| formula | symmetry | theory | electron effective mass along b [m_e] | electron m* at 6° relative to the a axis [m_e] | electron effective mass at 6° from the normal to the ab plane [m_e] |
|---|---|---|---|---|---|
| MnSe7Y4 | Cm | r2SCAN+rVV10 | 0.32 | 0.69 | 2.4 |